Computed values

We ran MACE-MPA-0 (machine-learned potential) on TaCoIr in Cmmm and found that its energy relative to the Pmmm order is -59.02 meV/atom.